First-principles data

Sr7CaN4 (R3m) by PBEsol → C44 2.51 GPa, Hill-averaged Poisson ratio 0.320
In2Ga3P2As3 (Imm2), -1% biaxial strain in the (001) plane by PBEsol → volume per atom 23 Å^3/atom
Zr2MnRh (P4/mmm) by PBEsol+DMFT → largest lasting magnetic moment of any d shell in the paramagnetic regime 0.183 Bohr magnetons, largest instantaneous d-shell magnetic moment 1.812 Bohr magnetons, QP mass enhancement 1.155
RuGa2 (Fddd), +1% biaxial strain in the (100) plane by r2SCAN-L (remark: doubtful: the gap is so narrow that the bands may be crossed or inverted) → computed VBM–CBM gap 0.1 eV; vs observed: unstrained RuGa2 (Fddd): band gap 0.42 eV
Li4CaN2 (R-3m) by HSE06 → computed VBM–CBM gap 0.0 eV
TiRhPdAg (Pmmm), on the lattice of ZrRhPdAg by HSE12 (remark: without LO-TO splitting) → highest Γ-point phonon frequency 209 1/cm
Ti2CN (I41/amd) by PBEsol+DMFT → largest lasting magnetic moment of any d shell in the paramagnetic regime 0.012 Bohr magnetons, largest instantaneous d-shell magnetic moment 1.472 Bohr magnetons, QP mass enhancement 1.114
GeSe2 (C222), on the lattice of SiSe2 by LDA → mean density of states in a window of roughly ±0.2 eV centred on EF 0.229 states/eV per atom, mean Fermi speed 2.910 10⁵ m/s
LaY3O (P4/mmm) by HSE06 → volume per atom 26 Å^3/atom
SrAg (R-3m) by PET-MAD-S 1.6 (machine-learned potential) (remark: without LO-TO splitting) → highest Γ-point phonon frequency 159 1/cm
HfTi2NbN4 (Pmm2), on the lattice of HfZr2NbN4 by PBEsol → electron-phonon coupling parameter 0.699, mean free path of electrons at 300 K 2.640 nm
IrInO4 (P21/c) by PBEsol → mean density of states in a window of roughly ±0.4 eV centred on EF 0.529 states/eV per atom
KNaYScSe4 (P2/m) by AM05 (remark: doubtful) → average electron effective mass 0.69 m_0
AgCu2SbSe4 (I-42m) by PBEsol (remark: without LO-TO splitting) → highest Γ-point phonon frequency 208 1/cm
In7PSb6 (I-4m2) by HSE06 (remark: doubtful: it includes the strain energy of another functional's geometry) → enthalpy of formation -0.2 eV per atom
ZrRhCoAl (F-43m) by r²SCAN (remark: not the ground state) → volume per atom 15 Å^3/atom